DFT results

clean cubic TaN(100) in a distorted geometry, surface Ta atom (bonded to 5 N, and to C of the adsorbate; 2.6 Å below the adsorbate-free surface's top heavy atom) beside reacted CF (split into C (on N and Ta) and F (on Ta)), coverage 0.65 per nm²
functional: PBEsol ΔSCF on r2SCAN+rVV10 geometries
remark: its lab check passed, but had no case like this; the thin slab distorts; the surface is metastable, as it has a lower form; the slab is probably too thin, so it may be 0.4 eV off; other products may be lower
Ta 4f7/2 CLS relative to the substrate component: -0.63 eV